Calculated properties

aluminum on the silicon site near the SiO2/silicon(001) interface, 3.6 Å from interface 1 on the Si side; TASK (remark: one site in one model; shallow levels aren't counted); stable charge state throughout the Si band gap -1 e
clean GaAs(110), surface Ga atom (bonded to 3 As, and to N of the adsorbate; 0.2 Å below the adsorbate-free surface's top heavy atom; one of 2 alike) beside intact adsorbed Sn(NMe2)4, areal coverage of 0.74 per square nanometer; HSE06 ΔSCF on r2SCAN+rVV10 geometries (remark: its lab check passed, but had no case like this; partly dissociated, with a bond stretched by over 18%; its calibration, in a metal, may not carry over); EB(Ga 2p3/2) (adsorbate-free surface E_vac = 0, calibrated to one experimental line) 1121.78 eV
thermal ALD of IrSi on Si-terminated IrSi(011) (axes b < a < c) from Ir(CH2CHCH2)3, then SiH3Cl, doses: 10 Pa for 2 s then 100 Pa for 10 s, with 5 s purges; a mean-field microkinetic model on rev-vdW-DF2 (worse than guessing on published processes) (remark: this model missed its lab check; growth from the precursor alone may be false; the model has no sink for the precursor's carbon, so any that stays limits growth; some by-products' volatility is assumed; by-products leave only because the model's crowding weakens their binding; unlimited, CVD-like growth from an endless supply of gas, off the film's composition, with solid C favoured); net Ir deposition per ALD cycle at 200 °C 0.16 atoms/nm²; net Si deposition per ALD cycle at 200 °C 0.27 atoms/nm²
Pt in Fm-3m, Ar interstitial, Ar kicks one Pt atom off its site and occupies it, Ar pressure of 1 bar, assuming no compound formation; r2SCAN (remark: not checked against measurements; run without spin, though r2SCAN would give the crystal moments; the small cell strains the interstitial, raising its energy); log10 of the argon solubility (atoms per host atom) at 100 °C -148.2; log10 of the argon solubility (atoms per host atom) at 400 °C -84.8; log10 of the argon solubility (atoms per host atom) at 800 °C -55.3
amorphous ternary oxide containing indium and zinc in a mole ratio of 1 to 5, Zn atom (bonded to 4 O; to 5 O without the defect; 2.17 Å from the defect) at an O vacancy (charge 0; the missing O was bonded to 1 In and 3 Zn; nearest metals In at 2.1 Å, Zn at 2.2 Å, Zn at 2.5 Å, Zn at 2.7 Å and Zn at 3.1 Å); r2SCAN (remark: not checked against measurements; a learned potential made the glass; it may ionize in a larger cell; with the core hole its sign may differ); initial-state contribution to the Zn 1s binding energy shift from the average over Zn atoms in the defect-free film 0.43 eV; Zn 1s binding energy shift without final-state effects, relative to the same atom in the absence of the defect 0.47 eV
β-Si3N4 in P63/m, defect pair of Ti incorporated on the Si sublattice and a N-site vacancy, N site surrounded by 3 Si atoms averaging 1.73 Å away, m_tot(q = 0) = 1 μB, m_tot(q = -1) = 0 μB; HSE06 (remark: such barriers missed their lab check, and real ones can be far lower); height of the crossing point above the initial-state minimum in the configuration coordinate diagram, electron capture at q = 0 1.15 eV; Marcus electron-capture barrier, q = 0 1.24 eV; classical barrier to hole trapping by the defect in charge state -1, from configuration-coordinate curves 1.49 eV; Marcus barrier for hole capture in charge state -1 1.10 eV
one Ga adatom on Si(111):Cl (one Cl on each surface Si); transition-state theory on PBEsol with r2SCAN+rVV10's prefactor (remark: the same calculation in r2SCAN+rVV10 missed its lab check on barriers); surface-diffusion hop rate per path, lowest-barrier direction, 25 °C 2.4e+09 s⁻¹; surface-diffusion hop rate per path, lowest-barrier direction, 100 °C 8.9e+09 s⁻¹; surface-diffusion hop rate per path, lowest-barrier direction, 250 °C 4.1e+10 s⁻¹
atomically adsorbed carbon on O-covered NbSi2(10-12) (Si-terminated, initial O coverage 11.7 per nm²), 1.53 nm² of surface per periodic cell; optB88-vdW//rev-vdW-DF2 (remark: the same calculation in rev-vdW-DF2 missed its lab check on clean surfaces; the surface itself rearranges; the layer has a lower arrangement that the search missed; may include a further rebuilding of the surface); formation energy ΔEf with respect to gaseous CH4 and H2 2.08 eV; weakening of adsorption relative to the clean surface (positive if weaker) 0.35 eV